| Crystal | Space group | Theory | Refractive index at 589 nm (across c) | Refractive index at 589 nm (along c) |
|---|---|---|---|---|
| Pm2TeS2 | P-3m1 | r²SCAN+rVV10 shifted to the HSE06 gap | 2.88 | 2.81 |